Sr-alloyed rock-salt CaO containing 4 Sr in place of Ca per 16 formula units, one quasi-random cell, stress-free, space group Fmm2, pseudocubic axes a ≤ b ≤ c by r²SCAN+rVV10 (remark: not checked against measurements; includes local shifts around the defects) => average polar displacement of Ca along a 0.000 angstrom, average b-axis polar displacement of calcium atoms 0.000 angstrom, site-averaged Ca polar displacement δ_c 0.000 angstrom, ionic polarisation using formal charges 0.0 μC/cm2